Calculated properties

[r2SCAN+rVV10] an adatom of Ni on free-standing monolayer arsenene (buckled honeycomb) (remark: not checked against measurements): binding energy of the free neutral atom to the sheet (positive if bound) = 3.44 eV
[r2SCAN+rVV10] S_ad on free-standing ML InSe (remark: not checked against measurements): binding energy of the free neutral atom to the sheet (positive if bound) = 1.83 eV
[HSE06] free-standing single layer of 1T-ZrSe2 with one adsorbed indium atom (remark: depends on the cell's size; not checked against measurements): binding energy of the free neutral atom to the sheet (positive if bound) = 2.10 eV
[rev-vdW-DF2] I adatom on free-standing monolayer 2H-MoTe2 (remark: not checked against measurements): binding energy of the free neutral atom to the sheet (positive if bound) = 0.97 eV